Computed values

Compound  System  Functional  Remark  Polarization estimated from nominal ionic charges [μC cm⁻²]
anatase TiO2 with 2 Y for Ti and 1 Mo for Ti in 8 formula units  lowest arrangement found, stress-free, space group P1, the ideal anatase cell's axes a ≤ b  r²SCAN+rVV10  not checked against measurements; the anatase cell is partly reconstructed; the cell is polar, so this may be a frozen ferroelectric's response; includes local shifts around the defects  12.6